We ran HSE06 hybrid DFT on the Sc-Ta pair (Sc_Hf–Ta_Hf) in hafnia (HfO2) (Pca21, #29) (charge +1, spin 1/2, about C1 symmetry, nucleus: Ta with 7 O at 1.89 to 2.21 Å, part of the defect, 3.48 Å from the atom with the most spin) (remark: transition-metal guests' couplings missed their lab check; the electron may be partly the host's own; the isotropic part lacks core polarization; in a test radical the isotropic part was over 25% off the all-electron value) and found that its tantalum-181 axial hyperfine constant (A∥ − a)/2 is 0.13 MHz.